DFT results

wurtzite-type Al0.75Sc0.25N containing Si at 6.25% of cation sites and charge-balancing cation vacancies at 2.08% of cation sites, (0001) film at +3% biaxial strain, one quasi-random Al32Sc12Si3N48 cell | r2SCAN (remark: not checked against measurements) | cell parameter a: 3.312 angstrom | unit-cell dimension along the c axis: 4.845 angstrom
gaseous TaEtCl4, name: tetrachloro(ethyl)tantalum | r2SCAN-D4//ωB97X-D3(BJ) (remark: not checked against measurements) | vertical ionization potential: 9.82 eV | IE_ad: 8.45 eV | electron affinity (vertical): 1.69 eV | adiabatic electron affinity (EA_a): 1.94 eV | vertical detachment energy of the anion: 2.19 eV
the reaction SiF* → F* + Si* on Mo(111) | RPBE//rev-vdW-DF2 (remark: not checked against measurements) | reaction energy relative to isolated adsorbed species, without coadsorbate interactions: -0.52 eV
densified a-SiO2, one H2O molecule, at one cell's lowest site, centred 1.6 Å from the nearest atom of the undisturbed glass, closest contact H to O 1.64 Å, at rest | r2SCAN+rVV10 (remark: the glass is a bond-switching model) | 7th highest guest harmonic frequency in the frozen-host approximation: 570 cm-1 | 8th highest guest harmonic frequency in the frozen-host approximation: 330 cm-1 | 9th highest guest harmonic frequency in the frozen-host approximation: 190 cm-1
glassy HfOF2, reaction Hf* + 4 F* + SiCl4(g) → Hf vacancy + HfF3Cl(g) + SiFCl3(g) at a top Hf atom (originally bonded to 6 F), 1.39 nm² cell | ωB97M-V//r2SCAN+rVV10 (remark: r2SCAN+rVV10 missed its lab check on which materials etch; one site of one small amorphous model) | overall reaction energy per atom removed: 2.72 eV
Co(0001) (clean surface), surface Co atom (bonded to H and 9 Co, and to S of the adsorbate; 0.1 Å above the adsorbate-free surface's top heavy atom) beside the adsorbed product of the step EtSH → SEt* + H* (EtSH dissociates at a bond to H), coverage 1.19 per nm² | r2SCAN ΔSCF on r2SCAN+rVV10 geometries (remark: its lab check passed, but had no case like this; the product may have lower forms; about the mean of a spin-split line) | ΔEB(Co 2p3/2) relative to the substrate line: -0.11 eV | initial-state Co 2p3/2 chemical shift referenced to the substrate signal: -0.17 eV | final-state contribution to the Co 2p3/2 core-level shift relative to the substrate peak: 0.06 eV
cadmium monosulfide (P63mc), Ca solute atom at an Cd lattice site near the I2 SF on (0001), charge 0 | HSE06 on r2SCAN geometries (remark: not checked against measurements) | segregation energy at the site closest to the fault plane (negative = bound): 0.028 eV | segregation energy at the lowest-energy site near the fault (negative = bound): 0.010 eV
monolayer GaS on a polar monolayer of α-In2Se3-type Ga2S3, 1×1 on 1×1 cells, the polar layer strained to fit, the polar layer's dipole towards GaS, which lies on its fourfold side | HSE06 on r2SCAN+rVV10 geometries (remark: not checked against measurements) | ECB of GaS on the vacuum scale (zero in the vacuum beneath the polar layer): -5.250 eV
second intermediate in the aqueous cleavage of the Si-Ge bond of Si(GeH3)(OH)2-GeH3 (a cluster model of SiGe) by F⁻ with NH4⁺, 3 further explicit waters, etchant at 1 mol/L, its parts already together, associative path; at this point: with the bond broken and a new group on the center | ωB97M-V/SMD//B3LYP-D4 | IAO-derived charge of the silicon center: 1.60 e | IAO atomic charge on the departing Ge atom: -0.38 e | Wiberg bond index of the newly formed Si–F bond: 0.60
reactant complex of the gas-phase reaction Ru(EtCp)(dmpd) + Si(OH)(NH2)3 → Ru(OSi(NH2)3)(dmpd) + EtCpH, singlet; second reactant: a molecular model of a silanol on nitride; surface modeled: silicon nitride; EtCpH: 1-ethylcyclopentadiene, dmpd: 2,4-dimethylpentadienyl | r2SCAN-D4//ωB97X-D3(BJ) (remark: not checked against measurements) | enthalpy relative to the separated reactants at 298 K: -34.2 kJ/mol
gas-phase dissociation GaCl3(NCMe) → GaCl3 + MeCN, NCMe: acetonitrile | r2SCAN-D4//ωB97X-D3(BJ) (remark: not checked against measurements) | bond dissociation energy D_0: 0.93 eV
Si0.75Ge0.25(110)/SiO2 heterostructure with the Si0.75Ge0.25 epitaxially strained to Si, Si atom (bonded to 4 O at 1.61 to 1.63 Å; 5.5 Å into the amorphous SiO2 from the interface) in a stack | r2SCAN ΔSCF on HSE06 geometries (remark: atoms' shifts narrowly missed their lab check; one small model of the interface; the frozen core made Si's shifts 12% too large in test molecules; includes this model's interface dipole) | Si 2p chemical shift from the average binding energy in the bulk-like region of the Si0.75Ge0.25: 3.98 eV